| Crystal | Space group | System | Theory | Result |
|---|---|---|---|---|
| K4MgP14 | P1 | temperature: 300 | r2SCAN | largest eigenvalue of κ_lat (r2SCAN, phonon BTE, T = 300 K) 0.38 W m⁻¹ K⁻¹; lattice contribution to the thermal conductivity at room temperature (directional average, single isotope per element, r2SCAN + BTE) 0.31 W m⁻¹ K⁻¹; fractional four-phonon contribution to the inverse lifetime of heat-carrying phonons at room temperature from Boltzmann transport theory at the r2SCAN level 18.4 %; phonon MFP at 50% of cumulative κL at room temperature from the Boltzmann transport equation with r2SCAN 8.0 nm; κph,a (300 K, r2SCAN BTE) 0.34 W m⁻¹ K⁻¹; b-axis lattice thermal conductivity at room temperature from the Boltzmann transport equation with r2SCAN 0.32 W m⁻¹ K⁻¹ |
| W3Mn | Fm-3m | - | r2SCAN | compression modulus 252 GPa |